Computed values

According to DFT (LDA), NbTi₃Si₄ [Pmmm, orthorhombic] ((100)-plane biaxial strain: -0.75%) has an electronic DOS in a window of about ±0.2 eV centered on the Fermi energy of 0.579 states/eV per atom, an energy difference ΔE with respect to the unstrained lattice of 1.099 meV/atom and a mean in-plane stress (negative in compression) of -1.566 GPa. According to DFT (r2SCAN), Ba₃ZrSn₂O₉ [P3̄m1, trigonal] has a mean atomic volume of 14.3 Å³/atom. According to DFT (r2SCAN), an atomically thin sheet of ordered Hf₀.₅Zr₀.₅Se₂ (both in-plane lattice constants changed by +2%) has an E_vac − E_VBM of 6.12 eV. At the MACE-MPA-0 (machine-learned potential) level, ordered Ba₀.₅Sr₀.₅TiO₃ [R3m, rhombohedral] ((0001)-plane biaxial strain: -0.8%) shows a mean atomic volume of 12.8 Å³/atom.